Formula	System	Functional	Remark	log10(rate on oxidised Cu / rate on SiO₂) at 150 °C	log10(rate on oxidised Cu / rate on SiO₂) at 250 °C	log10(rate on oxidised Cu / rate on SiO₂) at 350 °C
Cu₂O(100) at a bridging OH coverage of 5.6 nm⁻² (a proxy for the native oxide on Cu) versus amorphous SiO₂ at a surface OH coverage of 4.1 nm⁻²	initial uptake of tricarbonyl(trimethylenemethane)ruthenium after the inhibitor butylphosphonic acid (100 Pa; a layer with a one-molecule gap in each cell wherever it stays), partial pressure of the precursor: 10 Pa	transition-state theory on r²SCAN+rVV10 (no better than guessing on published processes)	this method missed its lab check on sticking probabilities; first steps on ideal surfaces, not a film's selectivity; one patch of a glass that a learned potential made; the reference surface relaxed to a lower form; the slab has a lower form; this approach missed its lab check on selectivity; uptake on SiO2 may be too high; uptake on oxidised Cu is rough	-22.5	-18.1	-15.2